crystal; system; functional; remark; result
adsorbate-free TiC(100); ordered monolayer of the thiol C10H5F17S (R-SH → RS* + ½ H2, R = 1H,1H,2H,2H-perfluorodecyl), molecular coverage 3.06 nm⁻², 2 per periodic cell; optB88-vdW on rev-vdW-DF2 geometries; "this kind of calculation missed its lab check; such changes were mostly too negative; noisy by about 0.05 eV"; change in work function after coating (Δφ) -0.12 eV
β-Ga2O3, clean (010) surface; ordered monolayer of the amine C6H7N (R-NH2 → RNH2*, R = phenyl), molecular coverage 1.46 nm⁻², 1 per periodic cell; r2SCAN+rVV10 on rev-vdW-DF2 geometries; "this kind of calculation missed its lab check; such changes were mostly too negative"; work function change upon coating (vacuum level shift, no band bending) -1.60 eV
adsorbate-free anatase TiO2(101); ordered monolayer of the carboxylic acid C7HF5O2 (R-COOH → RCOO* + H*, R = pentafluorophenyl, H* on a surface anion), molecular coverage 2.07 nm⁻², 2 per periodic cell; r2SCAN+rVV10 on rev-vdW-DF2 geometries; "this kind of calculation missed its lab check; such changes were mostly too negative"; work function change upon coating (vacuum level shift, no band bending) -0.57 eV
bare NiAl(110); ordered monolayer of the sulfonic acid C12H26O3S (R-SO3H → RSO3* + ½ H2, R = dodecyl), 3.46 molecules per nm², 2 per cell; rev-vdW-DF2; "this kind of calculation missed its lab check; such changes were mostly too negative"; change in work function after coating (Δφ) -0.67 eV